{"formula": "interstitial H near the interface of pseudomorphic In0.5Ga0.5P on GaAs(001)", "case": "4.2 Å into the GaAs from interface 1, bonded to 1 As + 1 Ga at charge +1, bonded to 1 Ga at charge -1", "xc": "HSE", "remark": "one site in one model; a metastable level; this method missed its lab check", "transition level above valence band of In0.5Ga0.5P (0/-1) [eV]": 0.76, "transition level below conduction band of In0.5Ga0.5P (0/-1) [eV]": 1.00}